| Formula | Space group | Functional | Computed band gap [eV] |
|---|---|---|---|
| diamond-cubic Ge | Fd-3m | DFT (LDA) | 0.29 |